Computed values

trigonal CoAu2Cu3Sn6 in P3m1, neutral point defect Vac(Cu) (next to 1 Au, 1 Cu and 6 Sn), supercell of 36 atoms / r2SCAN / density of states within about 0.4 eV of the Fermi energy: 0.427 states/eV per atom
monoclinic Co2NiPt3Cu8 in C2 / r2SCAN / density of states within about 0.4 eV of the Fermi energy: 0.589 states/eV per atom / spin polarization near EF: -36.93 % / largest local spin magnetic moment μ_spin: 2.018 μB